- sublimation 1/2 Ti2(thd)2(OiPr)6(s) → TiC20H40O5(g), molecular crystal, space group P-1, Z = 1 per primitive cell, hypothetical packing taken from the Hf analogue, ordered model of a disordered crystal: r2SCAN+rVV10//rev-vdW-DF2 (remark: the same calculation in rev-vdW-DF2 missed its lab check on differences between like compounds) ΔE$_{sub}$ (static, no vibrations) 180.5 kJ/mol, Δ$_{sub}$H at 298 K 176.5 kJ/mol
- solid C12H28GeN2O2Se (SMILES CC1(C)C[N+](C)(C)[Ge-]2([Se-])([O]1)[O]C(C)(C)C[N+]2(C)C), 4 formula units per primitive cell of the P21/c molecular crystal: r2SCAN+rVV10//rev-vdW-DF2 (remark: the same calculation in rev-vdW-DF2 missed its lab check on differences between like compounds) ΔE$_{sub}$ (static, no vibrations) 123.9 kJ/mol, enthalpy of sublimation at 298 K, estimated as the static sublimation energy minus 2RT 118.9 kJ/mol
- solid Yb(C12H26N5)(C5H5)2 (C12H26N5 has SMILES CC(C)N=C(N=C(N(C)C)N(C)C)[N-]C(C)C), 2 formula units per primitive cell of the P-1 molecular crystal: r2SCAN-D4//rev-vdW-DF2 (remark: the same calculation in rev-vdW-DF2 missed its lab check on differences between like compounds) ΔE$_{sub}$ (static, no vibrations) 129.6 kJ/mol, enthalpy of sublimation at 298 K, estimated as the static sublimation energy minus 2RT 124.6 kJ/mol, dispersion component (D4) of the static energy of sublimation 90.0 kJ/mol
- solid Zr(C17H29)(C7H7) (C17H29 has SMILES CC(C)(C)c1cc(C(C)(C)C)[c-](C(C)(C)C)c1, C7H7 has SMILES C1=CC=C[CH-]C=C1), 4 formula units per primitive cell of the P21/c molecular crystal: rev-vdW-DF2 (remark: this method missed its lab check on differences between like compounds; this functional's sublimation energies depend on the pseudopotentials) ΔE$_{sub}$ (static, no vibrations) 133.1 kJ/mol, enthalpy of sublimation at 298 K, estimated as the static sublimation energy minus 2RT 128.1 kJ/mol, E(unrelaxed isolated molecule) − E(crystal per molecule) 137.8 kJ/mol, molecular relaxation energy (gas-phase minimum minus isolated molecule at its crystal geometry) -4.7 kJ/mol
- solid Sn(C7H5O2)2(Me)2 (C7H5O2 has SMILES O=c1cccccc1[O-]), 4 formula units per primitive cell of the P21/c molecular crystal: r2SCAN+rVV10//rev-vdW-DF2 (remark: the same calculation in rev-vdW-DF2 missed its lab check on differences between like compounds) ΔE$_{sub}$ (static, no vibrations) 144.9 kJ/mol, Δ$_{sub}$H at 298 K 139.2 kJ/mol
- V(CH3COCHCOCH3)3 in solid form, molecular crystal, space group P21/c: rev-vdW-DF2 (remark: this method missed its lab check on differences between like compounds; this functional's sublimation energies depend on the pseudopotentials) ΔE$_{sub}$ (static, no vibrations) 139.7 kJ/mol, Δ$_{sub}$H at 298 K 134.4 kJ/mol, E(unrelaxed isolated molecule) − E(crystal per molecule) 149.0 kJ/mol, molecular relaxation energy (gas-phase minimum minus isolated molecule at its crystal geometry) -9.3 kJ/mol
- solid Pt(C12H27O4Si)(cod)(Me) (C12H27O4Si has SMILES CC(C)(C)O[Si]([O-])(OC(C)(C)C)OC(C)(C)C), molecular crystal, space group P21/c, 4 formula units per primitive cell: r2SCAN+rVV10//rev-vdW-DF2 (remark: the same calculation in rev-vdW-DF2 missed its lab check on differences between like compounds) ΔE$_{sub}$ (static, no vibrations) 141.8 kJ/mol, enthalpy of sublimation at 298 K, estimated as the static sublimation energy minus 2RT 136.8 kJ/mol
- sublimation 1/2 Cr2(C11H19N2)4(s) → CrC22H38N4(g) (C11H19N2 has SMILES CC(C)(C)c1cc(C(C)(C)C)[n-]n1), 4 formula units per primitive cell of the P2/c molecular crystal: rev-vdW-DF2 (remark: this method missed its lab check on differences between like compounds; the crystal's bond lengths may be wrong, to judge by measurements; this functional's sublimation energies depend on the pseudopotentials) ΔE$_{sub}$ (static, no vibrations) 230.2 kJ/mol, enthalpy of sublimation at 298 K, estimated as the static sublimation energy minus 2RT 225.2 kJ/mol
- solid W(C5H5)(allyl)(CO)2, ordered model of a disordered molecular solid, space group P21/c, 8 formula units in the primitive cell, assumed isostructural with the chromium analog: r2SCAN-D4//rev-vdW-DF2 (remark: the same calculation in rev-vdW-DF2 missed its lab check on differences between like compounds) ΔE$_{sub}$ (static, no vibrations) 93.1 kJ/mol, enthalpy of sublimation at 298 K, estimated as the static sublimation energy minus 2RT 88.2 kJ/mol, dispersion component (D4) of the static energy of sublimation 51.2 kJ/mol
- solid Y(C10H10F7O2)3(bipy) (C10H10F7O2 has SMILES CC(C)(C)C(=O)C=C([O-])C(F)(F)C(F)(F)C(F)(F)F), hypothetical molecular crystal built by substitution into the Dy analogue's structure, P21/c, 4 f.u. per primitive cell: r2SCAN-D4//rev-vdW-DF2 (remark: the same calculation in rev-vdW-DF2 missed its lab check on differences between like compounds) ΔE$_{sub}$ (static, no vibrations) 177.1 kJ/mol, enthalpy of sublimation at 298 K, estimated as the static sublimation energy minus 2RT 172.1 kJ/mol, dispersion component (D4) of the static energy of sublimation 118.2 kJ/mol
- solid Sc(C12H19N2)(C5H5)2 (C12H19N2 has SMILES CC(C)N=C([N-]C(C)C)C1=CC=CC1), molecular crystal, space group P21/c, 4 formula units per primitive cell, hypothetical packing copied from the Y analogue: PBE0-D4//rev-vdW-DF2 (remark: the same calculation in rev-vdW-DF2 missed its lab check on differences between like compounds) ΔE$_{sub}$ (static, no vibrations) 115.5 kJ/mol, enthalpy of sublimation at 298 K, estimated as the static sublimation energy minus 2RT 110.5 kJ/mol, dispersion component (D4) of the static energy of sublimation 129.5 kJ/mol
- solid Gd(C2H12B2N)3(thf) (C2H12B2N has SMILES [BH3-][N+]([BH3-])(C)C), molecular crystal, space group Pca21, 8 formula units per primitive cell, an ordered model of a disordered crystal: PBE0-D4//rev-vdW-DF2 (remark: the same calculation in rev-vdW-DF2 missed its lab check on differences between like compounds) ΔE$_{sub}$ (static, no vibrations) 116.1 kJ/mol, enthalpy of sublimation at 298 K, estimated as the static sublimation energy minus 2RT 111.1 kJ/mol, dispersion component (D4) of the static energy of sublimation 121.6 kJ/mol
- solid Mn(C13H19)(CO)2 (C13H19 has SMILES C=CCCc1c(C)c(C)c(C)[c-]1C), hypothetical molecular crystal built by substitution into the Re analogue's structure, P21/c, 4 f.u. per primitive cell: PBE0-D4//rev-vdW-DF2 (remark: the same calculation in rev-vdW-DF2 missed its lab check on differences between like compounds) ΔE$_{sub}$ (static, no vibrations) 91.4 kJ/mol, enthalpy of sublimation at 298 K, estimated as the static sublimation energy minus 2RT 86.4 kJ/mol, dispersion component (D4) of the static energy of sublimation 101.8 kJ/mol
- solid Al(hfac)(Me)2, molecular crystal, space group I41/a, 8 formula units per primitive cell, hypothetical packing copied from the In analogue, an ordered model of a disordered crystal: r2SCAN+rVV10//rev-vdW-DF2 (remark: the same calculation in rev-vdW-DF2 missed its lab check on differences between like compounds) ΔE$_{sub}$ (static, no vibrations) 74.1 kJ/mol, enthalpy of sublimation at 298 K, estimated as the static sublimation energy minus 2RT 69.2 kJ/mol
- solid Co(phen)(acac)2, molecular crystal, space group Pbcn, 4 formula units per primitive cell: r2SCAN+rVV10//rev-vdW-DF2 (remark: the same calculation in rev-vdW-DF2 missed its lab check on differences between like compounds) ΔE$_{sub}$ (static, no vibrations) 192.1 kJ/mol, enthalpy of sublimation at 298 K, estimated as the static sublimation energy minus 2RT 187.1 kJ/mol
- solid Cr(C13H15)2 (C13H15 has SMILES CC(C)(C)[c-]1ccc2ccccc21), molecular crystal, space group P21/c, 2 formula units per primitive cell: PBE0-D4//rev-vdW-DF2 (remark: the same calculation in rev-vdW-DF2 missed its lab check on differences between like compounds) ΔE$_{sub}$ (static, no vibrations) 125.9 kJ/mol, Δ$_{sub}$H at 298 K 121.9 kJ/mol, dispersion component (D4) of the static energy of sublimation 141.7 kJ/mol